Computed values

SG4 run on monoclinic Cu4Zr2Se3S3 (space group Cm) finished: energy of mixing from Cu2ZrS3 and Cu2ZrSe3 in the C2/m structure = 9.258 meV/atom